Computed values

Calculations on TcAl2 [I4/mmm] with r²SCAN yield an E_f of -0.5 eV per atom. Calculations on Li4ZnGe2Te3S4 [Cc] with r2SCAN+rVV10 yield an E_f of -0.8 eV per atom.